DFT results

gas-phase reaction Pd(nacnac)2 → Pd(nacnac) + nacnac, nacnac: N,N'-dimethyl-2,4-pentanediiminato
functional: PBE0-D3(BJ)
length of the Pd-N bond to the dissociating ligand before dissociation: 2.040 Å
total Mayer-Wiberg bond order to the leaving ligand: 0.86
Σq_Bader over the atoms of the leaving ligand, reactant state: -0.40 e
vertical electronic dissociation energy (unrelaxed fragments): 377 kJ/mol

gas-phase reaction Pd(Me-amd)2 → Pd(Me-amd) + Me-amd, Me-amd: N,N'-dimethylacetamidinato
functional: PBE0-D3(BJ)
length of the Pd-N bond to the dissociating ligand before dissociation: 2.036 Å
total Mayer-Wiberg bond order to the leaving ligand: 0.86
Σq_Bader over the atoms of the leaving ligand, reactant state: -0.37 e
vertical electronic dissociation energy (unrelaxed fragments): 388 kJ/mol